Computed values

Within DFT (r2SCAN), an O atom (bonded to 2 In and 1 Zn at 1.99 to 2.04 Å) in amorphous In-Ga-Zn oxide (In:Ga:Zn = 4:2:3) (defect-free, quenched sample 2) (remark: such values missed their lab check; a learned potential made the glass) is found to have a quadrupole coupling C_Q of ¹⁷O of 5.99 MHz and a field-gradient asymmetry η of 0.11. Within DFT (r2SCAN), an O atom (bonded to 3 Ga; 2.91 Å from the defect) at an O vacancy (charge +2; the missing O was bonded to 1 In and 2 Ga; nearest metals Ga at 2.0 Å, In at 2.4 Å, Ga at 2.5 Å, Ga at 3.4 Å and Ga at 3.7 Å) in amorphous In-Ga oxide (In:Ga = 1:5) (remark: such values missed their lab check; a learned potential made the glass; the structure isn't a minimum in HSE06; includes a lasting rearrangement of the glass) is found to have a quadrupole coupling C_Q of ¹⁷O of 6.01 MHz and a field-gradient asymmetry η of 0.38. Within LAK on r²SCAN geometries, an O atom (bonded to 2 In, 1 Ga and 1 Zn; 3.79 Å from the defect) at an O vacancy holding two H (charge +2; as one H on metal and a hydroxyl; the missing O was bonded to 4 In; nearest metals In at 2.0 Å, In at 2.3 Å, In at 2.4 Å, In at 2.7 Å and In at 3.6 Å) in In-Ga-Zn oxide (amorphous, 2:1:1 metal atomic ratio) (remark: such values missed their lab check; a learned potential made the glass) is found to have a quadrupole coupling C_Q of ¹⁷O of 2.58 MHz. Within HSE06 on r²SCAN geometries, an O atom (bonded to 2 In and 2 Zn at 1.88 to 2.28 Å) in a-InGaZnO4 (low density, 4.75 g/cc) (defect-free, melt-quenched sample 6) (remark: such values missed their lab check; a learned potential made the glass) is found to have a quadrupole coupling C_Q of ¹⁷O of 2.44 MHz. Within HSE06 on r²SCAN geometries, an O atom (bonded to 4 In at 2.14 to 2.47 Å) in In-Ga-Zn oxide (amorphous, 4:1:1 metal atomic ratio) (defect-free, melt-quenched sample 1) (remark: such values missed their lab check; a learned potential made the glass) is found to have a quadrupole coupling C_Q of ¹⁷O of 2.50 MHz. An O atom (neighbours Zn at 2.03 Å (which has 4 O), In at 2.10 Å (5 O), In at 2.11 Å (6 O), In at 2.17 Å (6 O); 3.94 Å from the defect) at an O vacancy holding one H (charge -1; as H on metal; the missing O was bonded to 1 In and 3 Zn; nearest metals Zn at 1.6 Å, Zn at 1.8 Å, In at 2.0 Å, Zn at 2.2 Å and Zn at 3.1 Å) in In-Ga-Zn oxide (amorphous, 5:1:6 metal atomic ratio) was studied in LAK on r²SCAN geometries (remark: such values missed their lab check; a learned potential made the glass; it may ionize in a larger cell; metals trap two of the electrons, and in HSE06 such forms are almost never as stable as charge +1), where its quadrupole coupling C_Q of ¹⁷O equals 3.56 MHz and its field-gradient asymmetry η equals 0.52. Within DFT (r2SCAN), an O atom (bonded to 3 Ga; 2.65 Å from the defect) at interstitial H (charge -1; as H on metal; nearest metals Ga at 1.6 Å, Ga at 2.5 Å, Ga at 2.6 Å, Ga at 2.8 Å and Ga at 3.7 Å) in amorphous-phase Ga2O3 (remark: such values missed their lab check; a learned potential made the glass; usually not the lowest form at this charge; includes a lasting rearrangement of the glass) is found to have a quadrupole coupling C_Q of ¹⁷O of 6.20 MHz and a field-gradient asymmetry η of 0.48. Within DFT (r2SCAN), an O atom (bonded to 1 In and 3 Zn; 3.02 Å from the defect) at interstitial H (charge -1; as H on metal; nearest metals Zn at 1.6 Å, In at 2.1 Å, In at 3.1 Å, In at 3.6 Å and Zn at 3.6 Å) in amorphous indium zinc oxide with an atomic In:Zn ratio of 2:1 (remark: such values missed their lab check; a learned potential made the glass; usually not the lowest form at this charge; the sign means little, as η is near 1) is found to have a quadrupole coupling C_Q of ¹⁷O of -2.03 MHz and a field-gradient asymmetry η of 0.99. Within LAK on r²SCAN geometries, an O atom (bonded to 2 In and 2 Ga; 3.05 Å from the defect) at interstitial H (charge -1; as a hydroxyl; nearest metals Zn at 2.3 Å, Ga at 2.4 Å, Ga at 2.4 Å, In at 2.8 Å and In at 2.9 Å) in In-Ga-Zn oxide (amorphous, 2:2:1 metal atomic ratio) (remark: such values missed their lab check; a learned potential made the glass; it may ionize in a larger cell; metals trap two of the electrons, and in HSE06 such forms are almost never as stable as charge +1) is found to have a quadrupole coupling C_Q of ¹⁷O of 2.84 MHz. Within LAK on r²SCAN geometries, an O atom (bonded to 2 Ga and 1 Zn at 1.85 to 2.00 Å) in amorphous gallium zinc oxide with an atomic Ga:Zn ratio of 5:1 (defect-free, melt-quenched sample 1) (remark: such values missed their lab check; a learned potential made the glass) is found to have a quadrupole coupling C_Q of ¹⁷O of 4.99 MHz. An O atom (bonded to 1 In and 2 Zn; to 2 In and 2 Zn without the defect; 3.92 Å from the defect) at interstitial H (charge -1; as a hydroxyl; nearest metals Zn at 2.4 Å, Zn at 2.7 Å, In at 2.7 Å, In at 2.7 Å and In at 2.8 Å) in In-Ga-Zn oxide (amorphous, 1:3:6 metal atomic ratio) was studied in DFT (r2SCAN) (remark: such values missed their lab check; a learned potential made the glass; metals trap two of the electrons, and in HSE06 such forms are almost never as stable as charge +1; includes a lasting rearrangement of the glass), where its quadrupole coupling C_Q of ¹⁷O equals 4.29 MHz and its field-gradient asymmetry η equals 0.58. Within LAK on r²SCAN geometries, an O atom (bonded to 2 In and 2 Zn; 2.68 Å from the defect) at an O vacancy (charge +2; the missing O was bonded to 1 In and 3 Zn; nearest metals Zn at 2.3 Å, Zn at 2.3 Å, Zn at 2.5 Å, In at 2.5 Å and Zn at 3.0 Å) in amorphous indium zinc oxide with an atomic In:Zn ratio of 1:1 (remark: such values missed their lab check; a learned potential made the glass) is found to have a quadrupole coupling C_Q of ¹⁷O of -2.21 MHz. An O atom (bonded to 3 In; to 3 In and 1 Zn without the defect; 3.37 Å from the defect) at an O vacancy holding one H (charge -1; as H on metal; the missing O was bonded to 1 In, 2 Ga and 1 Zn; nearest metals Ga at 1.3 Å, In at 1.7 Å, Zn at 2.7 Å, Ga at 3.1 Å and Zn at 3.3 Å) in In-Ga-Zn oxide (amorphous, 2:1:3 metal atomic ratio) was studied in DFT (r2SCAN) (remark: such values missed their lab check; a learned potential made the glass; metals trap two of the electrons, and in HSE06 such forms are almost never as stable as charge +1), where its quadrupole coupling C_Q of ¹⁷O equals 3.33 MHz and its field-gradient asymmetry η equals 0.11. Within LAK on r²SCAN geometries, an O atom (bonded to 3 In and 2 Zn; to 2 In and 2 Zn without the defect; 3.72 Å from the defect) at an O vacancy holding one H (charge -1; as H on metal; the missing O was bonded to 3 In and 1 Zn; nearest metals In at 1.7 Å, Zn at 2.0 Å, Zn at 2.2 Å, Zn at 2.7 Å and Zn at 3.0 Å) in amorphous In-Zn oxide (In:Zn = 1:3) (remark: such values missed their lab check; a learned potential made the glass; it may ionize in a larger cell; metals trap two of the electrons, and in HSE06 such forms are almost never as stable as charge +1) is found to have a quadrupole coupling C_Q of ¹⁷O of -1.36 MHz. Within DFT (r2SCAN), an O atom (bonded to 3 In; to 4 In without the defect; 2.84 Å from the defect) at an O vacancy (charge +2; the missing O was bonded to 3 In and 1 Zn; nearest metals In at 2.4 Å, In at 2.5 Å, In at 2.6 Å, Zn at 2.8 Å and In at 3.5 Å) in In-Ga-Zn oxide (amorphous, 3:1:2 metal atomic ratio) (remark: such values missed their lab check; a learned potential made the glass) is found to have a quadrupole coupling C_Q of ¹⁷O of 2.95 MHz and a field-gradient asymmetry η of 0.37. Within LAK on r²SCAN geometries, an O atom (bonded to 2 In and 1 Ga; 3.51 Å from the defect) at an O vacancy holding one H (charge +1; as H on metal; the missing O was bonded to 3 In; nearest metals In at 2.1 Å, In at 2.1 Å, In at 2.1 Å, Ga at 3.5 Å and In at 3.8 Å) in amorphous In-Ga-Zn oxide (In:Ga:Zn = 3:1:1) (remark: such values missed their lab check; a learned potential made the glass) is found to have a quadrupole coupling C_Q of ¹⁷O of 3.94 MHz. Within LAK on r²SCAN geometries, an O atom (neighbours Ga at 1.83 Å (which has 4 O), Ga at 1.86 Å (3 O), Zn at 1.93 Å (4 O); 2.71 Å from the defect) at an O vacancy (charge 0; the missing O was bonded to 3 In and 1 Ga; nearest metals Ga at 1.8 Å, In at 2.0 Å, In at 2.4 Å, In at 2.5 Å and Ga at 3.5 Å) in amorphous In-Ga-Zn oxide (In:Ga:Zn = 2:1:2) (remark: such values missed their lab check; a learned potential made the glass) is found to have a quadrupole coupling C_Q of ¹⁷O of 3.75 MHz and a field-gradient asymmetry η of 0.41. An O atom (bonded to 4 Zn; 2.38 Å from the defect) at interstitial H (charge +1; as a hydroxyl; nearest metals Zn at 2.3 Å, Zn at 2.4 Å, Zn at 2.4 Å, Zn at 2.5 Å and Zn at 2.9 Å) in amorphous indium zinc oxide with an atomic In:Zn ratio of 1:5 was studied in HSE06 on r²SCAN geometries (remark: such values missed their lab check; a learned potential made the glass; includes a lasting rearrangement of the glass; the sign means little, as η is near 1), where its quadrupole coupling C_Q of ¹⁷O equals -2.01 MHz. An O atom (bonded to 4 In at 2.08 to 2.31 Å) (the lower in coupling of 2 such) in amorphous In-Ga-Zn oxide (In:Ga:Zn = 5:1:3) (defect-free, quenched sample 3) was studied in LAK on r²SCAN geometries (remark: such values missed their lab check; a learned potential made the glass; the sign means little, as η is near 1), where its quadrupole coupling C_Q of ¹⁷O equals 2.41 MHz. An O atom (neighbours Ga at 1.82 Å (which has 3 O), Ga at 1.87 Å (4 O), Ga at 1.98 Å (4 O); 2.84 Å from the defect) at an O vacancy holding one H (charge +1; as H on metal; the missing O was bonded to 2 Ga and 1 Zn; nearest metals Ga at 2.0 Å, Ga at 2.0 Å, Zn at 2.9 Å, Ga at 3.2 Å and Ga at 3.3 Å) in In-Ga-Zn oxide (amorphous, 1:3:2 metal atomic ratio) was studied in DFT (r2SCAN) (remark: such values missed their lab check; a learned potential made the glass), where its quadrupole coupling C_Q of ¹⁷O equals 5.15 MHz and its field-gradient asymmetry η equals 0.38. Within HSE06 on r²SCAN geometries, an O atom (bonded to 2 In and 1 Ga at 1.90 to 2.04 Å) in amorphous indium gallium oxide with an atomic In:Ga ratio of 2:1 (defect-free, melt-quenched sample 1) (remark: such values missed their lab check; a learned potential made the glass) is found to have a quadrupole coupling C_Q of ¹⁷O of 5.41 MHz. An O atom (bonded to 4 In; 2.80 Å from the defect) at an O vacancy holding one H (charge -1; as H on metal; the missing O was bonded to 4 In; nearest metals In at 2.2 Å, In at 2.2 Å, In at 2.2 Å, In at 2.3 Å and In at 3.6 Å) in amorphous In-Ga-Zn oxide (In:Ga:Zn = 10:1:1) was studied in LAK on r²SCAN geometries (remark: such values missed their lab check; a learned potential made the glass; it may ionize in a larger cell; metals trap two of the electrons, and in HSE06 such forms are almost never as stable as charge +1), where its quadrupole coupling C_Q of ¹⁷O equals 1.57 MHz. An O atom (bonded to 1 Ga and 3 Zn; to 4 Zn without the defect; 2.68 Å from the defect) at an O vacancy holding one H (charge -1; as H on metal; the missing O was bonded to 1 Ga and 3 Zn; nearest metals Ga at 1.5 Å, Zn at 1.7 Å, Zn at 1.8 Å, Zn at 2.0 Å and Ga at 3.3 Å) in amorphous gallium zinc oxide with an atomic Ga:Zn ratio of 1:1 was studied in HSE06 on r²SCAN geometries (remark: such values missed their lab check; a learned potential made the glass; metals trap two of the electrons, and in HSE06 such forms are almost never as stable as charge +1), where its quadrupole coupling C_Q of ¹⁷O equals 1.75 MHz. An O atom (bonded to 1 In, 1 Ga and 2 Zn at 1.94 to 2.11 Å) in amorphous In-Ga-Zn oxide (In:Ga:Zn = 1:1:4) (defect-free, quenched sample 1) was studied in LAK on r²SCAN geometries (remark: such values missed their lab check; a learned potential made the glass), where its quadrupole coupling C_Q of ¹⁷O equals 2.53 MHz. An O atom (bonded to 3 Ga at 1.88 to 2.02 Å) in amorphous In-Ga-Zn oxide (In:Ga:Zn = 1:4:1) (defect-free, quenched sample 1) was studied in LAK on r²SCAN geometries (remark: such values missed their lab check; a learned potential made the glass), where its quadrupole coupling C_Q of ¹⁷O equals 4.21 MHz. Within LAK on r²SCAN geometries, an O atom (neighbours Zn at 1.92 Å (which has 3 O), Zn at 2.00 Å (5 O), In at 2.08 Å (4 O); 3.13 Å from the defect) at interstitial H (charge -1; as H on metal; nearest metals Zn at 1.6 Å, In at 2.3 Å, In at 2.5 Å, Zn at 2.8 Å and In at 3.1 Å) in amorphous indium zinc oxide with an atomic In:Zn ratio of 1:2 (remark: such values missed their lab check; a learned potential made the glass; the structure isn't a minimum in HSE06; usually not the lowest form at this charge; includes a lasting rearrangement of the glass) is found to have a quadrupole coupling C_Q of ¹⁷O of -2.58 MHz and a field-gradient asymmetry η of 0.66. An O atom (bonded to 2 In and 1 Ga; 2.70 Å from the defect) at an O vacancy (charge 0; the missing O was bonded to 2 In and 1 Ga; nearest metals In at 1.8 Å, In at 2.3 Å, Ga at 2.6 Å, Ga at 3.0 Å and Ga at 3.3 Å) in In-Ga-Zn oxide (amorphous, 3:2:1 metal atomic ratio) was studied in DFT (r2SCAN) (remark: such values missed their lab check; a learned potential made the glass; it may ionize in a larger cell), where its quadrupole coupling C_Q of ¹⁷O equals 6.43 MHz and its field-gradient asymmetry η equals 0.23. Within r²SCAN with semicore states, an O atom (bonded to 3 Ga at 1.85 to 1.89 Å) in amorphous Ga-Zn oxide (Ga:Zn = 2:1) (defect-free, quenched sample 2) (remark: such values missed their lab check; a learned potential made the glass) is found to have a quadrupole coupling C_Q of ¹⁷O of 6.27 MHz. An O atom (bonded to 4 In at 2.06 to 2.18 Å) in amorphous-phase In2O3 (defect-free, melt-quenched sample 2) was studied in DFT (r2SCAN) (remark: such values missed their lab check; a learned potential made the glass), where its quadrupole coupling C_Q of ¹⁷O equals 1.51 MHz and its field-gradient asymmetry η equals 0.84.